Simulation summary

- Si(001)-(2×1)-H surface with the in-plane lattice strained +3.0% from its unstrained value, reaction PH3(g) + H* → PH2* + H2(g) (exchange with a surface group; the two bonds swap partners) at a surface Si atom, lateral cell area of 2.51 nm²: ωB97M-V//r2SCAN+rVV10 (remark: not checked against measurements) E_ads of the unreacted molecule (negative = bound) -0.33 eV, reaction energy ΔE, separated reactants → separated products -0.20 eV, pre-desorption reaction energy, from separated reactants to adsorbed products -0.24 eV, desorption energy of the gaseous product 0.04 eV